crystal; symmetry; functional; remark; lattice parameter a [Å]; b-axis lattice constant [Å]; cell parameter along the c axis [Å]; beta [°]
TiCl4; P21/c; HSE06; it relaxed far from the starting structure; 10.922; 7.104; 10.912; 103.69